Relaxed structures from a DFT study of one impact of a neutral 15 eV Ar atom on bare amorphous InGaZnO4; incident along the normal, on a line that passes 0.86 Å from O 2.0 Å below the top and 1.02 Å from Zn 2.0 Å below the top

They can include metastable forms, forms that only their symmetry keeps from distorting, and reference structures, such as a clean host or a free molecule. Many lattices were held, and may come from another functional. Learned potentials proposed many of the starting structures, and made any amorphous part.

A slab (24 Ga, 12 H, 24 In, 102 O and 24 Zn atoms), relaxed in r2SCAN with the first 40 atoms held:
186
Lattice="-10.5111 10.7511 0 -11.1469 -10.7511 0 0 0 25.4" pbc="T T F"
H -11.991 -3.848 2
H -15.499 1.301 2.038
H -4.67 1.301 2.038
H -11.673 6.903 2
H -9.315 -2.311 2.737
O -14.952 1.677 2.732
O -4.123 1.677 2.732
H -8.998 8.44 2.737
O -11.886 -3.925 2.95
O -13.108 -1.143 3.05
O -2.279 -1.143 3.05
O -11.568 6.826 2.95
H -15.204 -5.466 3.134
H -14.886 5.285 3.134
O -19.463 -2.1 3.381
O -8.634 -2.1 3.381
H -18.679 -0.605 3.561
H -7.85 -0.605 3.561
Zn -7.43 -3.63 3.902
Zn -7.112 7.121 3.902
O -15.553 -5.804 3.963
O -8.546 -5.073 4.016
Zn -15.572 3.032 4.03
Zn -4.743 3.032 4.03
O -15.235 4.947 3.963
O -8.228 5.678 4.016
Zn -10.381 -4.617 4.088
Ga -12.483 -2.461 4.071
In -13.96 0.346 4.124
In -3.131 0.346 4.124
Zn -10.063 6.134 4.088
Ga -12.165 8.29 4.071
O -18.088 -0.099 4.162
O -7.259 -0.099 4.162
O -16.59 -3.034 4.442
O -5.761 -3.034 4.442
H -12.424 -5.707 5.396
O -11.475 -5.479 5.447
H -12.106 5.044 5.396
O -11.157 5.272 5.447
O -10.885 -2.831 5.063
O -17.185 2.695 5.07
O -6.356 2.695 5.07
O -10.568 7.92 5.063
O -9.432 -7.552 5.242
Zn -9.444 -1.609 5.228
Ga -17.149 -1.428 5.171
Ga -6.32 -1.428 5.171
O -9.114 3.199 5.242
Zn -9.126 9.142 5.228
O -14.403 2.044 5.275
O -3.574 2.044 5.275
O -15.63 -0.447 5.399
O -4.801 -0.447 5.399
In -19.043 1.406 5.363
In -8.214 1.406 5.363
O -13.562 -3.133 5.469
O -13.244 7.618 5.469
In -7.765 -6.287 5.581
In -7.447 4.464 5.581
In -15.254 -4.452 5.661
In -14.936 6.299 5.661
O -12.75 -0.368 5.807
O -1.921 -0.369 5.807
O -20.679 0.149 5.84
O -9.85 0.149 5.84
O -18.543 -2.12 6.251
O -7.714 -2.12 6.251
O -6.161 -5.309 6.615
In -16.036 1.431 6.604
In -5.207 1.431 6.604
O -5.843 5.442 6.615
O -12.069 -8.324 6.69
Zn -13.897 -7.745 6.736
O -13.878 -5.773 6.663
Ga -11.452 0.612 6.668
Ga -0.623 0.612 6.668
O -11.751 2.427 6.69
Zn -13.579 3.006 6.736
O -13.56 4.978 6.663
In -14.311 -1.413 6.809
In -3.482 -1.413 6.809
In -10.574 -6.899 6.899
In -11.753 -3.653 6.855
In -10.256 3.852 6.899
In -11.435 7.098 6.855
O -18.005 0.98 7.107
O -7.176 0.98 7.107
O -8.954 -5.592 7.216
O -8.636 5.159 7.216
Zn -17.618 -3.609 7.383
Zn -6.789 -3.609 7.383
O -15.698 -3.007 7.43
O -4.869 -3.007 7.43
O -10.541 -2.348 8.007
Zn -19.567 -1.776 7.973
Zn -8.738 -1.776 7.973
O -15.124 0.057 8.03
O -4.295 0.058 8.03
O -15.199 2.818 7.955
O -4.37 2.818 7.955
O -10.223 8.404 8.007
O -11.539 -5.231 8.22
O -13.157 -2.461 8.222
O -11.221 5.52 8.22
O -12.839 8.291 8.222
Zn -15.989 4.555 8.359
Zn -5.16 4.555 8.359
O -9.642 -8.243 8.471
Ga -13.284 -5.749 8.475
O -11.647 0.305 8.535
O -0.818 0.305 8.535
O -9.324 2.508 8.471
Ga -12.966 5.002 8.475
Ga -18.739 1.278 8.798
Ga -7.91 1.278 8.798
O -7.942 -3.459 8.922
O -7.624 7.292 8.922
Ga -11.766 -1.493 9.083
Ga -11.448 9.258 9.083
O -14.827 -5.096 9.24
Ga -14.882 -3.234 9.177
Ga -4.053 -3.234 9.177
O -14.51 5.655 9.24
O -12.943 -7.345 9.341
In -8.815 -5.389 9.265
O -19.119 -0.484 9.296
O -8.29 -0.484 9.296
O -12.625 3.406 9.341
In -8.497 5.362 9.265
In -11.3 -8.705 9.684
O -6.916 -6.187 9.675
In -15.269 1.175 9.69
In -4.44 1.175 9.69
In -10.982 2.046 9.684
O -6.598 4.564 9.675
O -17.31 1.68 9.905
O -6.481 1.679 9.905
O -16.21 -2.345 10.296
O -5.381 -2.345 10.296
Zn -18.106 -2.306 10.372
Zn -7.277 -2.306 10.372
O -13.644 -2.916 10.614
O -13.326 7.835 10.614
O -9.951 -6.05 10.894
O -11.302 -1.159 10.885
O -15.116 2.901 10.924
O -4.287 2.901 10.924
Ga -16.976 3.261 10.904
Ga -6.148 3.261 10.904
O -9.633 4.701 10.894
O -10.984 9.592 10.885
O -9.788 -9.255 11.092
Ga -13.689 -7.36 11.079
Zn -20.055 -0.338 11.051
Zn -9.226 -0.338 11.051
O -9.47 1.496 11.092
Ga -13.371 3.391 11.079
O -14.518 -0.104 11.28
O -3.689 -0.104 11.28
O -12.571 -8.798 11.458
Zn -12.641 0.12 11.459
Zn -1.812 0.12 11.459
O -12.253 1.953 11.458
Ga -14.96 -1.86 11.599
Ga -4.131 -1.86 11.599
O -19.469 -2.025 11.702
O -8.64 -2.025 11.702
O -13.118 -5.807 11.913
Zn -10.338 -2.698 11.868
O -12.801 4.944 11.913
Zn -10.02 8.053 11.868
Ga -13.408 -3.939 12.155
Ga -13.09 6.812 12.155
In -9.205 -7.678 12.315
Ga -11.225 -5.701 12.28
In -8.888 3.073 12.316
Ga -10.907 5.049 12.28
O -11.548 -3.883 12.538
O -17.753 3.231 12.507
O -6.924 3.231 12.507
O -11.23 6.868 12.538
O -14.575 -2.876 13.077
O -3.746 -2.876 13.077
O -10.613 -6.86 13.492
O -10.295 3.891 13.492

A slab after an impact (24 Ga, 12 H, 24 In, 102 O and 24 Zn atoms), relaxed in r2SCAN with the first 40 atoms held:
186
Lattice="-10.5111 10.7511 0 -11.1469 -10.7511 0 0 0 25.4" pbc="T T F"
H -11.991 -3.848 2
H -15.499 1.301 2.038
H -4.67 1.301 2.038
H -11.673 6.903 2
H -9.315 -2.311 2.737
O -14.952 1.677 2.732
O -4.123 1.677 2.732
H -8.998 8.44 2.737
O -11.886 -3.925 2.95
O -13.108 -1.143 3.05
O -2.279 -1.143 3.05
O -11.568 6.826 2.95
H -15.204 -5.466 3.134
H -14.886 5.285 3.134
O -19.463 -2.1 3.381
O -8.634 -2.1 3.381
H -18.679 -0.605 3.561
H -7.85 -0.605 3.561
Zn -7.43 -3.63 3.902
Zn -7.112 7.121 3.902
O -15.553 -5.804 3.963
O -8.546 -5.073 4.016
Zn -15.572 3.032 4.03
Zn -4.743 3.032 4.03
O -15.235 4.947 3.963
O -8.228 5.678 4.016
Zn -10.381 -4.617 4.088
Ga -12.483 -2.461 4.071
In -13.96 0.346 4.124
In -3.131 0.346 4.124
Zn -10.063 6.134 4.088
Ga -12.165 8.29 4.071
O -18.088 -0.099 4.162
O -7.259 -0.099 4.162
O -16.59 -3.034 4.442
O -5.761 -3.034 4.442
H -12.424 -5.707 5.396
O -11.475 -5.479 5.447
H -12.106 5.044 5.396
O -11.157 5.272 5.447
O -10.884 -2.833 5.051
O -17.191 2.693 5.069
O -6.338 2.702 5.107
O -10.57 7.919 5.058
O -9.445 -7.559 5.243
Zn -9.453 -1.599 5.231
Ga -17.157 -1.433 5.197
Ga -6.315 -1.424 5.17
O -9.101 3.203 5.248
Zn -9.131 9.144 5.233
O -14.408 2.041 5.275
O -3.569 2.049 5.281
O -15.634 -0.452 5.41
O -4.798 -0.441 5.41
In -19.044 1.403 5.362
In -8.202 1.409 5.376
O -13.561 -3.131 5.48
O -13.248 7.628 5.472
In -7.771 -6.292 5.577
In -7.443 4.474 5.593
In -15.264 -4.446 5.669
In -14.941 6.304 5.661
O -12.755 -0.366 5.814
O -1.932 -0.348 5.816
O -20.691 0.157 5.836
O -9.851 0.164 5.838
O -7.71 -2.116 6.247
O -18.547 -2.139 6.265
O -6.167 -5.305 6.609
In -16.043 1.432 6.609
In -5.198 1.429 6.634
O -5.84 5.441 6.636
Zn -13.9 -7.742 6.738
O -13.878 -5.776 6.669
Ga -11.454 0.622 6.667
Ga -0.624 0.609 6.683
O -11.757 2.438 6.675
Zn -13.585 3.009 6.736
O -13.558 4.988 6.659
O -12.078 -8.324 6.83
In -11.771 -3.647 6.842
In -14.311 -1.411 6.826
In -3.481 -1.411 6.826
In -11.452 7.086 6.846
In -10.572 -6.899 6.906
In -10.256 3.851 6.901
O -18.014 0.974 7.111
O -7.172 0.971 7.123
O -8.95 -5.611 7.221
O -8.632 5.149 7.234
Zn -6.794 -3.608 7.381
O -15.697 -3.008 7.443
O -4.874 -3.006 7.436
Zn -17.608 -3.622 7.456
O -10.568 -2.264 7.89
O -15.206 2.822 7.944
O -10.243 8.429 7.945
Zn -19.574 -1.796 7.979
Zn -8.739 -1.776 7.964
O -15.132 0.06 8.034
O -4.334 2.788 8.006
O -4.305 0.043 8.057
O -11.538 -5.21 8.217
O -11.225 5.517 8.223
O -12.849 8.272 8.236
O -13.167 -2.447 8.267
Zn -16.001 4.552 8.348
Zn -5.134 4.517 8.364
O -9.666 -8.251 8.483
Ga -13.276 -5.749 8.485
O -11.665 0.338 8.538
O -0.829 0.288 8.545
O -9.334 2.497 8.475
Ga -12.969 4.997 8.476
Ga -18.774 1.259 8.796
Ga -7.931 1.256 8.808
O -7.983 -3.47 8.898
O -7.643 7.276 8.971
Ga -11.745 -1.459 9.058
Ga -11.451 9.245 9.077
O -14.831 -5.108 9.241
Ga -4.073 -3.254 9.187
Ga -14.88 -3.244 9.201
O -14.518 5.636 9.241
In -8.832 -5.401 9.27
O -19.164 -0.496 9.303
O -8.324 -0.5 9.307
O -12.637 3.398 9.342
In -8.487 5.325 9.285
O -12.922 -7.278 9.454
In -11.352 -8.719 9.683
O -6.923 -6.186 9.671
In -15.305 1.126 9.714
In -4.47 1.128 9.743
In -10.987 2.056 9.699
O -6.58 4.546 9.68
O -17.339 1.662 9.9
O -6.502 1.672 9.912
O -5.446 -2.419 10.3
O -16.223 -2.335 10.288
Zn -7.34 -2.37 10.383
Zn -18.12 -2.29 10.383
O -13.367 7.808 10.64
O -13.676 -2.992 10.683
O -9.961 -5.992 10.924
O -11.324 -1.181 10.877
O -15.144 2.853 10.93
Ga -16.997 3.247 10.889
Ga -6.158 3.247 10.926
O -9.651 4.644 10.885
O -11.017 9.559 10.888
Zn -20.147 -0.338 11.044
O -4.318 2.828 11.03
O -9.84 -9.247 11.093
Zn -9.269 -0.386 11.064
O -9.488 1.456 11.102
Ga -13.403 3.355 11.07
Ga -13.723 -7.4 11.155
O -14.533 -0.156 11.293
O -3.776 -0.204 11.306
O -12.655 -8.896 11.44
Zn -1.903 0.029 11.477
Zn -12.664 0.101 11.468
O -12.27 1.933 11.461
Ga -4.22 -1.961 11.632
Ga -14.99 -1.91 11.631
O -8.714 -2.093 11.698
O -19.493 -2.006 11.706
Zn -10.426 -2.743 11.886
O -12.815 4.896 11.913
Zn -10.025 8.032 11.877
O -13.169 -5.869 12.061
Ga -13.117 6.752 12.159
In -9.218 -7.671 12.302
Ga -11.256 -5.705 12.315
Ga -13.476 -3.998 12.251
In -8.905 3.031 12.326
Ga -10.918 5.015 12.272
O -17.767 3.236 12.495
O -6.948 3.237 12.52
O -11.246 6.836 12.524
O -11.611 -3.9 12.667
O -3.833 -3.007 13.087
O -14.694 -2.945 13.115
O -10.625 -6.887 13.497
O -10.306 3.868 13.495
